hexagonal GdPtP (0001) [P-6m2], a half-occupied layer of Gd termination above PtP by r2SCAN meta-GGA => Gd magnetic moment (topmost sites, within atomic spheres) 7.07 Bohr magnetons
tetragonal NiPt3 (112) [I4/mmm], NiPt3 termination above NiPt3 by r2SCAN meta-GGA => Ni magnetic moment (topmost sites, within atomic spheres) 1.16 Bohr magnetons, Pt magnetic moment (topmost sites, within atomic spheres) 0.27 Bohr magnetons
cubic Sr2NiTeO6 (111) [Fm-3m], a half-occupied layer of Ni termination above SrO3 by r2SCAN+U => Ni magnetic moment (topmost sites, within atomic spheres) 1.51 Bohr magnetons
Ca2YIrO6 [P21/c], (010) surface, ending in O over O and Ca by r2SCAN meta-GGA => Ir magnetic moment (topmost sites, within atomic spheres) 0.74 Bohr magnetons
cubic Ti3Sb (100), a half-occupied layer of Ti termination above Ti2Sb by r2SCAN meta-GGA => Ti magnetic moment (topmost sites, within atomic spheres) 1.26 Bohr magnetons
orthorhombic Ca3Cu2O5 (001) [Immm], O termination above Ca by r2SCAN meta-GGA => Cu magnetic moment (topmost sites, within atomic spheres) 0.46 Bohr magnetons
CoPt8 [I4/mmm], (301) surface, ending in CoPt8 over CoPt8 by r2SCAN meta-GGA => Co magnetic moment (topmost sites, within atomic spheres) 2.38 Bohr magnetons
orthorhombic Eu2Rh5B4 (001) [Fmmm], a half-occupied layer of Rh termination above Eu by r2SCAN meta-GGA => Eu magnetic moment (topmost sites, within atomic spheres) 6.73 Bohr magnetons
tetragonal BaMn2Bi2 (001) [I4/mmm], a half-occupied layer of Ba termination above Bi by r2SCAN+rVV10 => Mn magnetic moment (topmost sites, within atomic spheres) 4.24 Bohr magnetons
tetragonal MnCoGa (110) [I4mm], MnCoGa termination above MnCoGa by r2SCAN meta-GGA => Mn magnetic moment (topmost sites, within atomic spheres) 3.76 Bohr magnetons, Co magnetic moment (topmost sites, within atomic spheres) 1.58 Bohr magnetons
monoclinic MoO(PO4) [Cc], (010) surface plane, 2 O (out of MoO2) termination above Mo (out of MoO2) and O by r2SCAN+U => Mo magnetic moment (topmost sites, within atomic spheres) 0.40 Bohr magnetons
orthorhombic ErCoSi (100) [Pnma], Si termination above Co by r2SCAN meta-GGA (remark: 4f moments left out) => Co magnetic moment (topmost sites, within atomic spheres) 0.03 Bohr magnetons
monoclinic Ca3Ru2O7 (010) [P2/c], 2 O termination above 2 O and 2 Ca by r2SCAN meta-GGA => Ru magnetic moment (topmost sites, within atomic spheres) 1.08 Bohr magnetons
SrCo2Ge2 [I4/mmm], (101) surface, ending in Ge over Co by r2SCAN meta-GGA => Co magnetic moment (topmost sites, within atomic spheres) 1.56 Bohr magnetons
Ba3SrRu2O9 [C2/c], (010) surface, ending in half a plane of Ba2Sr2 over O by r2SCAN meta-GGA => Ru magnetic moment (topmost sites, within atomic spheres) 1.44 Bohr magnetons
tetragonal YMnRuSi2 (001) [I-4m2], a half-occupied layer of Y termination above Si by r2SCAN meta-GGA => Mn magnetic moment (topmost sites, within atomic spheres) 3.05 Bohr magnetons
orthorhombic CePdGa3 (110) [Cmcm], Ga termination above 2 Ga by r2SCAN meta-GGA => Ce magnetic moment (topmost sites, within atomic spheres) 1.02 Bohr magnetons
hexagonal La3FeSiS7 (10-10) [P6_3], a half-occupied layer of Fe termination above S by r2SCAN meta-GGA => Fe magnetic moment (topmost sites, within atomic spheres) 2.74 Bohr magnetons
orthorhombic Y2Co3Si5 (010) [Ibam], Si termination above YCo by r2SCAN meta-GGA => Co magnetic moment (topmost sites, within atomic spheres) 0.13 Bohr magnetons
cubic Ba2TiIrO6 (111) [Fm-3m], a half-occupied layer of Ir termination above BaO3 by r2SCAN meta-GGA => Ir magnetic moment (topmost sites, within atomic spheres) 0.32 Bohr magnetons
monoclinic MnNb3O6 (10-1) [C2/m], 4 O termination above a half-occupied layer of Mn and Nb by r2SCAN meta-GGA => Mn magnetic moment (topmost sites, within atomic spheres) 4.09 Bohr magnetons
beta-CoB4O7 (001), a half-occupied layer of O termination above a half-occupied layer of B, a half-occupied layer of O and CoB2O3 by r2SCAN+U => Co magnetic moment (topmost sites, within atomic spheres) 2.56 Bohr magnetons
GdSnO [P4/nmm], (101) surface, ending in Sn over O by r2SCAN meta-GGA => Gd magnetic moment (topmost sites, within atomic spheres) 6.83 Bohr magnetons
cubic CuNiCr4Se8 (110) [F-43m], a half-occupied layer of Cr2Se4 termination above CuNiCr2Se4 by r2SCAN meta-GGA => Cr magnetic moment (topmost sites, within atomic spheres) 2.76 Bohr magnetons, Ni magnetic moment (topmost sites, within atomic spheres) 1.35 Bohr magnetons